MACE-MPA-0+D3(BJ) (machine-learned potential) predicts that HfSc₂BaO₆ [R32, #155] has a formation energy per atom of -3.4 eV atom⁻¹.

PBE gives MgBa₃P₂O [P4/mmm, #123] (on the lattice of Ba3CdP2O) a calculated minimum direct band gap of 0.738 eV.